Calculated properties

formula, case, theory, remark, result
a 2-atom Mo cluster on Ru(0001), "lowest form found, unreacted with the surface", r2SCAN+rVV10, this method missed its lab check, "average adatom–adatom binding energy per atom of the cluster, isolated-adatom reference (positive = attractive) -0.11 eV; adatom detachment energy (one atom, final state an isolated adatom) -0.21 eV; energy per atom above the bulk-metal reference 1.04 eV; average energy per atom needed to remove all atoms of the cluster from the surface to vacuum as free atoms 4.95 eV"
"W_4 on Si(111) terminated with 1 ML CH3, counted as one CH3 per top Si atom", "most stable cluster geometry obtained, surface reaction not included", r2SCAN+rVV10, this method missed its lab check; rests on an intact structure that is metastable against reacting with the surface; the program warned about an electronic state, "average adatom–adatom binding energy per atom of the cluster, isolated-adatom reference (positive = attractive) 3.31 eV; energy per atom above the bulk-metal reference 4.78 eV; average energy per atom needed to remove all atoms of the cluster from the surface to vacuum as free atoms 3.58 eV; dissociation energy into adsorbed 2-atom and 2-atom clusters 5.64 eV"
"a 5-atom Ir cluster on TiN(111), with a full layer of O in the places of the next N", "lowest form found, unreacted with the surface", RPBE, the same calculation in r2SCAN+rVV10 missed its lab check; rests on an intact structure that is metastable against reacting with the surface; a cluster changed between flat and heaped in this method; an idealized termination, "average adatom–adatom binding energy per atom of the cluster, isolated-adatom reference (positive = attractive) 2.82 eV; adatom detachment energy (one atom, final state an isolated adatom) 3.21 eV; energy per atom above the bulk-metal reference 2.81 eV; average energy per atom needed to remove all atoms of the cluster from the surface to vacuum as free atoms 3.72 eV"
Pt_5 on hydroxylated α-Al2O3(0001) (15.3 bridging OH nm⁻²), "most stable cluster geometry obtained, surface reaction not included", r2SCAN+rVV10, this method missed its lab check, "average adatom–adatom binding energy per atom of the cluster, isolated-adatom reference (positive = attractive) 1.75 eV; adatom detachment energy (one atom, final state an isolated adatom) 2.48 eV; energy per atom above the bulk-metal reference 2.37 eV; average energy per atom needed to remove all atoms of the cluster from the surface to vacuum as free atoms 3.74 eV; dissociation energy into adsorbed 3-atom and 2-atom clusters 2.89 eV"